| Compound | Space group | Theory | Electron Fröhlich coupling constant | Binding energy of the electron polaron [meV] | Conduction-band polaron mass [m_0] | Hole Fröhlich parameter αh | Eb (hole polaron) [meV] | Effective LO phonon energy ħω_LO [meV] |
|---|---|---|---|---|---|---|---|---|
| In₂Ba₂O₅ | P4/mmm, tetragonal | r²SCAN | 1.75 | 71 | 0.31 | 4.06 | 169 | 40 |